| Crystal | Case | Method | Binding energy of the complex (positive means attraction) for Mg_Hf^0 + Ti_Hf^0 ⇌ (Mg_Hf–Ti_Hf)^0 [eV] | Binding energy of the complex (positive means attraction) for Mg_Hf^2- + Ti_Hf^0 ⇌ (Mg_Hf–Ti_Hf)^2- [eV] | Binding energy of the complex (positive means attraction) for Mg_Hf^2- + Ti_Hf^1- ⇌ (Mg_Hf–Ti_Hf)^3- [eV] |
|---|---|---|---|---|---|
| monoclinic HfO2 | Mg_Hf–Ti_Hf complex | r2SCAN | 0.35 | 0.23 | -0.35 |